{"formula": "tetragonal BaCaHf₂O₆", "sg": "I4̄2m", "case": "under 3 GPa", "xc": "HSE06@PBE", "calculated band gap [eV]": 5.99}
{"formula": "anti-K2NiF4-type Sr₄Sb₂O", "xc": "PBEsol", "energy of formation [eV per atom]": -1.62}
{"formula": "orthorhombic Al₄P₃As", "sg": "Amm2", "xc": "GFN1-xTB (tight binding)", "shear modulus (Hill average) [GPa]": 35.75, "Young's modulus (Hill average) [GPa]": 91.60}
{"formula": "tetragonal Ba₂TiMnSb₄", "sg": "I4̄m2", "xc": "r2SCAN", "remark": "doubtful", "density of states within about 0.2 eV of the Fermi level [states/eV per atom]": 0.458, "spin polarisation near the Fermi level [%]": -85.06, "largest spin moment on one atom [μB]": 3.987}
{"formula": "In₂TeSe", "case": "two-dimensional (2D) nanosheet", "xc": "HSEsol", "remark": "doubtful", "ionization potential [eV]": 5.93}
{"formula": "Ge3Si3N8", "sg": "P-6", "case": "-0.75% biaxial strain in the (0001) plane", "xc": "PBEsol", "mean in-plane stress, positive in tension [GPa]": -3.532}
{"formula": "GaAlPAs", "sg": "R3m", "case": "+0.5% biaxial strain in the (11-20) plane", "xc": "rSCAN", "calculated smallest direct gap [eV]": 1.736}
{"formula": "triclinic SnSiGeO₆", "sg": "P1", "case": "+0.8% (010) biaxial strain", "xc": "PBEsol", "volume [Å³ per atom]": 14.5}
{"formula": "hexagonal LaBaPI₂", "sg": "P6̄m2", "case": "under 6 GPa", "xc": "r²SCAN+rVV10", "volume [Å³ per atom]": 39.1}
{"formula": "tetragonal K₃TaO₈", "sg": "I4̄2m", "case": "-1.5% (001) biaxial strain", "xc": "r2SCAN", "remark": "doubtful", "hole mass (harmonic mean over directions) [m_e]": 3.724}
{"formula": "tetragonal Cs₂PbSnBr₆", "sg": "P4/m", "xc": "PBEsol", "hole mass (harmonic mean over directions) [m_e]": 0.128}
{"formula": "BaTiO3", "sg": "Pm-3m", "case": "on the lattice of BaTaO3", "experimental value": "unstrained BaTiO3 (P4mm): longitudinal speed of sound 5.3 km/s (piezoelectric transducer material), transverse speed of sound 3.03 km/s (293 K, sample density 5.5 g/cm3)", "xc": "PET-OMat-S (machine-learned potential)", "longitudinal speed of sound in a polycrystal [km/s]": 6.442, "transverse speed of sound in a polycrystal [km/s]": 3.900, "elastic Debye temperature [K]": 531.8}
{"formula": "quartz-type GaAsO₄", "case": "-1.5% (112̄0) biaxial strain", "xc": "PBE", "remark": "doubtful", "hole mass (harmonic mean over directions) [m_e]": 8.486}
{"formula": "cubic BaCdFeH₆", "sg": "F4̄3m", "xc": "LDA", "mean electron mass [electron masses]": 0.99}
{"formula": "hexagonal Mg₂Pt", "sg": "P6₂22", "xc": "PET-OMat-S (machine-learned potential)", "shear modulus (Hill average) [GPa]": 31.87, "Young's modulus (Hill average) [GPa]": 84.07, "elastic constant C11 [GPa]": 139.2, "elastic constant C12 [GPa]": 56.03, "elastic constant C13 [GPa]": 42.65, "elastic constant C33 [GPa]": 136.9}
{"formula": "tetragonal Zn₄SnSiO₈", "sg": "I4̄", "case": "-1.5% (110) biaxial strain", "xc": "PBEsol+D3(BJ)", "calculated band gap [eV]": 1.88}
{"formula": "monoclinic MgAlSe₂I", "sg": "P2/m", "xc": "GW (G0W0 from PBEsol)", "calculated band gap [eV]": 2.12}
{"formula": "orthorhombic W₂Ag", "sg": "Fmmm", "case": "-0.75% uniaxial strain parallel to [100]", "xc": "PET-OMAD-S (machine-learned potential)", "volume [Å³ per atom]": 16.0}
{"formula": "Pt3PdGe2Si2", "sg": "Pm", "case": "+0.75% biaxial strain in the (010) plane", "xc": "revPBE", "calculated band gap [eV]": 0.00}
{"formula": "tetragonal Hf₂Ag", "sg": "I4/mmm", "xc": "PBEsol", "lattice constant a [Å]": 3.178, "lattice constant c [Å]": 11.84, "density [g/cm³]": 12.92, "mean distance to the nearest neighbour [Å]": 2.974, "shortest distance from Ag to its first shell of neighbours [Å]": 2.974, "longest distance from Ag to its first shell of neighbours [Å]": 3.178}
{"formula": "orthorhombic CoP", "sg": "Pnma", "xc": "PBEsol", "calculated band gap [eV]": 0.00}
{"formula": "monoclinic Sn₃Si₅", "sg": "C2/c", "xc": "PBE0@PBE", "calculated smallest direct gap [eV]": 1.642}
{"formula": "CoNiSi2", "sg": "Pmn21", "case": "-1% biaxial strain in the (001) plane", "xc": "LDA", "volume [Å³ per atom]": 11.2}
{"formula": "RuNbN2", "sg": "P3m1", "xc": "PBEsol", "density of states within about 0.2 eV of the Fermi level [states/eV per atom]": 0.398, "mean Fermi velocity [10⁵ m/s]": 5.270}